r²SCAN gives K$_2$PO$_3$F (Pnma) (uniaxial [100] strain of +2.4%) a longest center-to-vertex distance in the P coordination polyhedron of 1.653 Å and a mean transverse strain ε$_{trans}$ of -0.510 %.